DFT results

Pd30In2Bi8O [P4/mmm], no spin
functional: r²SCAN
formation energy: -0.27 eV atom⁻¹